Calculated properties

| Crystal | Symmetry | Case | Method | Remark | Result |
|---|---|---|---|---|---|
| Ni5Sn | Cmmm | - | r²SCAN | - | electronic DOS in a window of about ±0.2 eV centered on the Fermi energy 0.985 states/eV per atom; spin polarisation near the Fermi level -59.97 %; largest single-site spin moment (m_max) 0.472 Bohr magnetons |
| MoRh4Pt4 | I4/mmm | (110) surface, 11.5 Å film | PBEsol | - | electronic DOS in a window of about ±0.2 eV centered on the Fermi energy 1.052 states/eV per atom |
| Ta4VMo | - | (110) film, ≈9-Å-thick layer | TM | - | electronic DOS in a window of about ±0.2 eV centered on the Fermi energy 1.047 states/eV per atom |
| Zr6C2N | - | (101) film, approximately 10 Å in thickness, {301}-oriented in the parent tetragonal frame, silicon in place of the outermost carbon | PBEsol | - | electronic DOS in a window of about ±0.2 eV centered on the Fermi energy 0.927 states/eV per atom |
| Ru2Rh | P-3m1, No. 164 | (10-11)-oriented surface, d_slab = 9.2 Å | LDA | - | electronic DOS in a window of about ±0.2 eV centered on the Fermi energy 1.407 states/eV per atom |
| LaSb | - | (110) film, about 15 Å thick, with Y for the outermost La | HSE03 | - | electronic DOS in a window of about ±0.2 eV centered on the Fermi energy 0.406 states/eV per atom |
| SrIrO4 | C2/c, No. 15 | (001)-oriented surface, d_slab = 7.6 Å | r²SCAN | - | electronic DOS in a window of about ±0.2 eV centered on the Fermi energy 0.696 states/eV per atom |
| Sr3Al2Si2 | Immm, No. 71 | - | HSE06 | - | electronic DOS in a window of about ±0.2 eV centered on the Fermi energy 0.234 states/eV per atom |
| ScZrInGa | P4mm, No. 99 | - | PBEsol | - | electronic DOS in a window of about ±0.2 eV centered on the Fermi energy 0.938 states/eV per atom; Hill shear modulus 48.61 GPa; Hill-averaged Young's modulus 124.2 GPa; second-order elastic constant C11 144.6 GPa; second-order elastic constant C12 56.63 GPa; second-order elastic constant C13 73.41 GPa |
| Sc2FeCo3 | P6_3/mmc, No. 194 | (10-10)-oriented surface, d_slab = 4.2 Å | PBEsol+SOC | - | electronic DOS in a window of about ±0.2 eV centered on the Fermi energy 1.345 states/eV per atom; largest single-site spin moment (m_max) 2.168 Bohr magnetons; maximum absolute m_orb over all atomic sites 0.103 Bohr magnetons |
| LaY4Au5 | P4/mmm, No. 123 | (110)-oriented surface, d_slab = 5.0 Å | HISS | - | electronic DOS in a window of about ±0.2 eV centered on the Fermi energy 0.742 states/eV per atom |
| Sn5As4P | I4/mmm | - | LDA | doubtful | electronic DOS in a window of about ±0.2 eV centered on the Fermi energy 0.413 states/eV per atom |
| WCr | Pm-3m, No. 221 | (110)-oriented surface, d_slab = 4.2 Å | HSE06 | - | electronic DOS in a window of about ±0.2 eV centered on the Fermi energy 0.943 states/eV per atom |
| Ti3AuAl2 | Cmmm | (100) surface, 5.8 Å film | r²SCAN | - | electronic DOS in a window of about ±0.2 eV centered on the Fermi energy 1.139 states/eV per atom |
| marcasite-type NiSe2 | Pnnm, No. 58 | (100)-oriented surface, d_slab = 7.3 Å | MS-PBEl | - | electronic DOS in a window of about ±0.2 eV centered on the Fermi energy 0.830 states/eV per atom |
| LaNi4Zn2 | I4/mmm, No. 139 | (101)-oriented surface, d_slab = 11.7 Å | WC | - | electronic DOS in a window of about ±0.2 eV centered on the Fermi energy 0.684 states/eV per atom |